First-principles data

At the r²SCAN+U+rVV10 with independent particles and r²SCAN+U+rVV10's gap, where absorption reaches 1 per μm level, SrCaFe2O4 (I-42m) (gap: own, wavelength: 589, thickness: 500) (remark: by direct transitions alone, 0.31 eV above the indirect gap) shows a photon energy at which absorption reaches 1 per μm of 1.99 eV.
At the DFT (r2SCAN) level, triclinic InO₉Ta₃ (P1̄) shows a net moment of 0.0 μB/atom.